Crystal & Case & Functional & Remark & Result \\
\hline
vacancy-compensated Be-doped Pca2₁ HfO2, Be on 3.12% of cation sites and vacancies on 1.56% of O sites & (111) film, 0% biaxial strain, one Hf31BeO63 SQS & HSE06 on r2SCAN+rVV10 geometries & not checked against measurements & calculated band gap (counting any defect levels) 5.40 eV \\
fifth transition state in the aqueous cleavage of the Hf-N bond of Hf(NH2)3-NHHf(NH2)3 (a cluster model of a nitrogen-rich nitride of Hf) by H3PO4 & 3 further explicit waters, etchant at 1 mol/L, a path on which the metal first binds the new group; at this point: Hf-N breaks & B3LYP-D4/C-PCM & - & Hf-N distance (bond to the leaving group) 3.520 Å; magnitude of the imaginary frequency 58 cm-1 \\